With DFT (r2SCAN), we obtain for the (101) facet of LiCa₂InGe₂ [Pnma] (terminated by Li over LiGe, from the bulk band edges) an ionization energy of 2.82 eV. Calculations on the (110) surface of Ag2CdSiS4 [Pmn21] (ending in Cd over S, from the bulk band edges) with hybrid DFT (HSE06) yield an ionization energy of 6.02 eV.